First-principles data

[vdW-DF2] trigonal Ca3GeIn3Pd2 (space group P31m): electronic DOS in a window of about ±0.4 eV centered on the Fermi energy = 0.425 states/eV per atom
[hybrid DFT (HSE06)] tetragonal Al4Au3GaLa2 (space group P-4m2): electronic DOS in a window of about ±0.4 eV centered on the Fermi energy = 0.363 states/eV per atom
[DFT (r2SCAN)] orthorhombic Cu3Ge4MnSr2 (space group C222), point defect Ba_{Sr}, 1/6 substitution: electronic DOS in a window of about ±0.4 eV centered on the Fermi energy = 0.396 states/eV per atom, spin polarization near the Fermi level = 13.39 %, net spin magnetisation per cell = 9.911 μB, largest local spin magnetic moment μ_spin = 3.824 μB
[DFT-PBEsol] Ru2Ir3Zn (space group P4/mmm), Mn substituting for Ru, 12.5% Mn: electronic DOS in a window of about ±0.4 eV centered on the Fermi energy = 0.809 states/eV per atom, spin polarization near the Fermi level = 3.21 %, net spin magnetisation per cell = 1.256 μB, largest local spin magnetic moment μ_spin = 1.961 μB
[DFT-PBEsol] monoclinic C2FeY2 (space group C2/m): electronic DOS in a window of about ±0.4 eV centered on the Fermi energy = 0.629 states/eV per atom, spin polarization near the Fermi level = 7.64 %, largest local spin magnetic moment μ_spin = 0.602 μB
[hybrid DFT (HSE06)] orthorhombic Cu3In (space group Immm): electronic DOS in a window of about ±0.4 eV centered on the Fermi energy = 0.213 states/eV per atom
[DFT-PBEsol] MoSe6VW, free-standing 2D crystal (remark: doubtful: the moment doesn't fit the electron count, so bands are partly filled on this k-mesh): electronic DOS in a window of about ±0.4 eV centered on the Fermi energy = 0.325 states/eV per atom, spin polarization near the Fermi level = -16.46 %, largest local spin magnetic moment μ_spin = 0.635 μB
[DFT (LDA)] tetragonal Al4NiRh3 (space group P4/mmm): electronic DOS in a window of about ±0.4 eV centered on the Fermi energy = 0.367 states/eV per atom
[r2SCAN+D3(BJ)] hexagonal Al5Mo (space group P6_322): electronic DOS in a window of about ±0.4 eV centered on the Fermi energy = 0.172 states/eV per atom
[BEEF-vdW] orthorhombic Ge3MoNi2 (space group Pmc2_1): electronic DOS in a window of about ±0.4 eV centered on the Fermi energy = 0.332 states/eV per atom
[hybrid DFT (HSE06)] half-Heusler NiSbTi: electronic DOS in a window of about ±0.4 eV centered on the Fermi energy = 0.640 states/eV per atom
[DFT-PBEsol] tetragonal AgIn3Ti12 (space group P4/mmm), point defect Si_{In} (site 2 of 2), 1/6 substitution: electronic DOS in a window of about ±0.4 eV centered on the Fermi energy = 1.285 states/eV per atom
[DFT-PBEsol] rhombohedral AlV3Zr2 (space group R-3m): electronic DOS in a window of about ±0.4 eV centered on the Fermi energy = 1.504 states/eV per atom
[DFT (r2SCAN)] tetragonal Ga4Ir3PtSr2 (space group P-4m2), neutral point defect Pt_{i}, calculated in a cell of 30 atoms: electronic DOS in a window of about ±0.4 eV centered on the Fermi energy = 0.352 states/eV per atom
[DFT-PBEsol] orthorhombic Al3PtRhRu (space group Amm2), neutral point defect V_{Al} (next to 6 Al, 2 Pt, 2 Rh and 4 Ru), calculated in a cell of 24 atoms: electronic DOS in a window of about ±0.4 eV centered on the Fermi energy = 0.276 states/eV per atom
[hybrid DFT (HSE06)] trigonal LiMn2Se6Zr (space group P-3m1): electronic DOS in a window of about ±0.4 eV centered on the Fermi energy = 0.238 states/eV per atom, spin polarization near the Fermi level = 96.16 %, largest local spin magnetic moment μ_spin = 4.054 μB